DFT results

We ran DFT-r2SCAN on Sc3HfZn2 (space group P4/mmm, no. 123) and found that its rigidity modulus is 49.8 GPa, its modulus of elasticity in tension is 124 GPa, its ν is 0.25, its mass density is 6.11 g cm⁻³, its B is 81.5 GPa and its elastic anisotropy (universal index) is 1.3.
We ran DFT-r2SCAN on ZrCu2As2 (space group P-3m1, no. 164) and found that its rigidity modulus is 43.3 GPa, its modulus of elasticity in tension is 116 GPa, its ν is 0.34, its mass density is 7.14 g cm⁻³, its B is 119 GPa and its elastic anisotropy (universal index) is 1.3.
When Ca3AlP3 (space group P21/c, no. 14) is calculated with DFT-r2SCAN, the rigidity modulus is 32.2 GPa, the modulus of elasticity in tension is 80.8 GPa, the ν is 0.25, the mass density is 2.44 g cm⁻³, the B is 54.2 GPa and the elastic anisotropy (universal index) is 0.21.
When LaIrAl11 (space group C2/m, no. 12) is calculated with DFT-r2SCAN, the rigidity modulus is 48.8 GPa, the modulus of elasticity in tension is 125 GPa, the ν is 0.29, the mass density is 4.68 g cm⁻³, the B is 95.4 GPa and the elastic anisotropy (universal index) is 0.55.